Computed values

Compound, Space group, Method, Remark, Enthalpy of formation [eV atom⁻¹]
LaLuY2O6 (lanthanum lutetium yttrium oxide), "I-42m, #121", r2SCAN, -, -3.46
BaCaZr2O6, P4/mmm, LAK, doubtful: it includes the strain energy of another functional's geometry, -3.55
Au4PbBi intermetallic, "F-43m, #216", MACE-MPA-0 (machine-learned potential), -, -0.07
Zn2PBr, "P-6m2, #187", PBEsol, -, -0.11